## Al<sub>4</sub>CuInO<sub>8</sub> (F-43m), neutral Al vacancy (V<sub>Al</sub>), 28 atoms/cell
DFT-PBEsol results
total magnetic moment per cell: 3 Bohr magnetons
maximum local spin moment: 0.686 Bohr magnetons

## HgISbTe (Cm), Al-for-Hg substitution (Al<sub>Hg</sub>), on 1 of 6 sublattice sites
DFT-r2SCAN results
unit cell dimension a: 12.17 Å
lattice constant b: 4.464 Å
c: 5.338 Å
mean dopant–neighbour distance over the 2 closest atoms: 2.631 Å
ΔV<sub>atom</sub>/V<sub>atom</sub>: -1.090 %

## O<sub>4</sub>TiV (C222<sub>1</sub>), (110) surface plane, 13.8 Å thick layer
DFT-HSE06 results
ionisation energy: 5.94 eV

## C<sub>4</sub>SiTaTi<sub>2</sub> (P3m1)
r2SCAN+D3(BJ) results
E<sub>f</sub>: -0.23 eV/atom